First-principles data

Calculations on SrCa3Cu2O6 (Cm) with r2SCAN and HSE06 (remark: signs depend on the cell's orientation) yield a piezoelectric polarisation per unit strain, e31 of 0.03 C m⁻², a piezoelectric polarisation per unit strain, e32 of -0.02 C m⁻², a piezoelectric polarisation per unit strain, e33 of -0.01 C m⁻² and a piezoelectric polarisation per unit strain, e35 of -0.08 C m⁻².